{"compound": "VN", "space_group": "P-6m2", "system": "Ag on V's site", "method": "r2SCAN", "Bader charge of Ag [e]": 0.45, "magnetic moment of Ag [μB]": 0, "relaxation volume [Å³]": 6.4, "shortest Ag-N distance [Å]": 2.23, "shortest Ag-V distance [Å]": 2.61}
{"compound": "an extra Ag atom in amorphous HfO2", "system": "charge +1, mean over cells", "method": "r2SCAN", "remark": "a learned potential made the glass", "Bader charge of Ag (at the start of migration) [e]": 0.62, "net spin moment (at the start of migration) [μB]": 0.0, "distance from Ag to its nearest atom (at the start of migration) [Å]": 2.17, "strain energy of the glass (at the start of migration) [eV]": 0.36}